DFT results

crystal & symmetry & case & functional & remark & result \\
\hline
In2Al2GaAs4Sb & Imm2, No. 44 & - & PET-OMat-S+D3(BJ) (machine-learned potential) & - & ΔE_f -0.22 eV/atom \\
Cu3SbTe3S & Cm & - & DFT (PBEsol) & - & density of states within about 0.4 eV of the Fermi energy 0.424 states/eV per atom; alloy formation enthalpy from the I-42m parent compounds Cu3SbS4 and Cu3SbTe4 13.44 meV per atom \\
Y-Ni-Al compound Y3NiAl3 & P-1, No. 2 & point defect Au(Ni), 1 in 4 & DFT-LDA & doubtful: the average over energy may be far from the value at the Fermi level itself, and can even change the other way & density of states within about 0.4 eV of the Fermi energy 0.942 states/eV per atom \\
rocksalt GaTe & - & point defect B(Te), 6.25% B & DFT (PBEsol) & - & cell parameter a 5.729 angstrom; mean distance between the dopant and its 6 nearest neighbours 2.290 angstrom; per-atom volume change ΔV/V_0 -3.565 % \\
AlB2-type MnB2 & P6/mmm, No. 191 & point defect Mg(Mn), 1 in 8 & PBEsol+SOC & - & density of states within about 0.4 eV of the Fermi energy 0.297 states/eV per atom; cell spin magnetic moment 3.746 μ_B; largest local magnetic moment (spin contribution) 2.658 μ_B; magnitude of the largest atomic orbital magnetic moment 0.008 μ_B \\
VSe2 & - & neutral V-on-Se antisite in a sheet, 36-atom cell & DFT-LDA & doubtful: the moment doesn't fit the electron count, so bands are partly filled on this k-mesh & cell spin magnetic moment 4.439 μ_B; largest local magnetic moment (spin contribution) 0.689 μ_B \\
zirconium tantalum molybdenum carbide (Zr2Ta2MoC5) & Imm2, No. 44 & - & DFT (r2SCAN) & - & V/N 11.6 Å3/atom \\
(100)-oriented In2GeTe6 surface & C2/c, No. 15 & 12.4 Å film & DFT (PBEsol) & - & IP 4.79 eV \\